Calculated properties

[RPBE on r2SCAN+rVV10 geometries] a shorted capacitor of polar (Pca21) Hf0.5Zr0.5O2 (001) between O-ended RuO2(100) electrodes, 8 cation planes thick, ordered alloy, rutile RuO2 strained to fit the film, abrupt single-domain model, polarization counted from cubic fluorite, with 1/2 O added for each outermost cation at its top interface, polarized toward the top interface (remark: not checked against measurements; the reference film became distorted at an interface; includes any change in the interface's reconstruction): uncorrected ΔEox (stoichiometric → oxidised interface, vs. O₂ at 0 K) = 0.01 eV per O added
[LDA on r2SCAN+rVV10 geometries] MFM capacitor at V = 0 (film: Pca21 Hf₀.₅Zr₀.₅O₂ (001), both electrodes: TaN (111) with Ta termination), 8 cation planes across the film, ordered alloy, misfit taken up by straining the rock-salt TaN, abrupt single-domain approximation, P measured from cubic fluorite, 1/2 O inserted per terminal cation at the top interface, upward polarization (remark: not checked against measurements; an electrode reconstructed; an electrode reconstructed in the reference capacitor; includes any change in the interface's reconstruction): uncorrected ΔEox (stoichiometric → oxidised interface, vs. O₂ at 0 K) = -4.97 eV per O added